* MgTeCl₆ (R3, rhombohedral): r2SCAN+rVV10 formation energy per atom -1.31 eV atom⁻¹
* CsSbP₂S₆ (P2₁, monoclinic): r2SCAN meta-GGA formation energy per atom -0.60 eV atom⁻¹
* BPS₄ (I222, orthorhombic): r2SCAN+rVV10 formation energy per atom -0.35 eV atom⁻¹
* Nb₂ScTbO₈ (C2, monoclinic): DFT (PBEsol) formation energy per atom -3.17 eV atom⁻¹
* TlGaS₂O₈ (P-3, trigonal): r2SCAN meta-GGA formation energy per atom -1.58 eV atom⁻¹
* Li₃SbO₃ (R3m, rhombohedral): r2SCAN meta-GGA formation energy per atom -1.74 eV atom⁻¹
* LaRu2As2 (I4/mmm): r2SCAN meta-GGA formation energy per atom -0.86 eV atom⁻¹
* Sc₂C₃N₆ (R-3c, rhombohedral): r2SCAN meta-GGA formation energy per atom -0.87 eV atom⁻¹
* Ra3Mg2Hg (P-3m1): DFT (PBEsol) formation energy per atom -0.14 eV atom⁻¹
* ScY₂Si₂ (P4/mbm, tetragonal): r2SCAN meta-GGA formation energy per atom -0.83 eV atom⁻¹
* LiNi3Al4 (P4/mmm): r2SCAN meta-GGA formation energy per atom -0.53 eV atom⁻¹
* PtYGe (Pnma, orthorhombic): r2SCAN meta-GGA formation energy per atom -1.23 eV atom⁻¹
* Pt₂IrB₃ (P-3m1, trigonal): r2SCAN meta-GGA formation energy per atom -0.18 eV atom⁻¹
* Zn₂Ni₃Si₄ (P-3m1, trigonal): r2SCAN meta-GGA formation energy per atom -0.30 eV atom⁻¹
* Ba5Nb4O15 (P-3m1): r2SCAN meta-GGA formation energy per atom -3.21 eV atom⁻¹
* InScLa₂ (P4/mmm, tetragonal): r2SCAN meta-GGA formation energy per atom -0.32 eV atom⁻¹
* LiOCN (R3m): r2SCAN meta-GGA formation energy per atom -1.07 eV atom⁻¹
* TlLi₄ (I4/m, tetragonal): r2SCAN meta-GGA formation energy per atom -0.22 eV atom⁻¹
* Mg2GaNbO6 (R3): r2SCAN meta-GGA formation energy per atom -2.75 eV atom⁻¹
* Sn₂NaSbS₄ (Cm, monoclinic): r2SCAN+rVV10 formation energy per atom -0.63 eV atom⁻¹
* KBr₃ (Pnma, orthorhombic): r2SCAN meta-GGA formation energy per atom -1.04 eV atom⁻¹
* HgAg₂I₄ (Pmn2₁, orthorhombic): r2SCAN meta-GGA formation energy per atom -0.31 eV atom⁻¹
* W₂O₂BrCl₃ (Cm, monoclinic): r2SCAN+rVV10 formation energy per atom -1.44 eV atom⁻¹
* Bi₂LaCa₃ (I4mm, tetragonal): r2SCAN+rVV10 formation energy per atom -0.90 eV atom⁻¹